Calculated properties

KBiZn2Cl8 [R-3] | r2SCAN+rVV10 | electron band mass 1.10 mₑ
Fe₂O(PO₄) [#15] | r2SCAN+U | electron band mass 1.30 mₑ
BaOsCl₆ [#166] | r2SCAN+rVV10 | electron band mass 7.40 mₑ
Sr₃TiVO₇ [#107] | r2SCAN+U | electron band mass 1.80 mₑ
KHgPuS₃ [#63] | r2SCAN+rVV10 | electron band mass 4.90 mₑ
Y₂Ti₃O₉ [#62] | r2SCAN | electron band mass 1.40 mₑ
PNH₂F₂ [#14] | r2SCAN+rVV10 | electron band mass 1.50 mₑ
MnCr₂F₈ [#121] | r2SCAN+U | electron band mass 3.60 mₑ
K₃Ce₃PaS₈ [#166] | r2SCAN+rVV10 | electron band mass 10.00 mₑ
antimonselite (antimony triselenide) | r2SCAN+rVV10 | electron band mass 0.19 mₑ [measured: electron mass = 2.2 m_e]
Fr₃RbS₂ [#115] | r2SCAN+rVV10 | electron band mass 0.31 mₑ
Rb₃Sc₃TiS₈ [#166] | r2SCAN+rVV10 | electron band mass 1.60 mₑ
Li2Ca4Si4O13 [P-1] | r2SCAN | electron band mass 0.52 mₑ
FrK₄H₅ [#12] | r2SCAN+rVV10 | electron band mass 0.59 mₑ
NaHS₃ [#4] | r2SCAN | electron band mass 0.83 mₑ
Mo₃Te₂Se₇Br₁₀ [#2] | r2SCAN+rVV10 | electron band mass 4.40 mₑ
SrPu₄O₁₂ [#12] | r2SCAN | electron band mass 6.10 mₑ
KRhBr4 [C2/c] | r2SCAN+rVV10 | electron band mass 3.30 mₑ
NaZn(CO₃)(OH) [#7] | r2SCAN | electron band mass 0.53 mₑ
ordered Cs₀.₆₂₅Rb₀.₃₇₅F [#166] | r2SCAN | electron band mass 0.45 mₑ
K₂MnH₉ [#189] | r2SCAN | electron band mass 3.30 mₑ
Bi₄V₂O₁₁ [#1] | r2SCAN+rVV10 | electron band mass 5.40 mₑ
Ca₂HfVO₆ [#12] | r2SCAN+U | electron band mass 1.30 mₑ
C₂₆H₃₂N₂NiO₂S₄ [#2] | r2SCAN+rVV10 | electron band mass 12.00 mₑ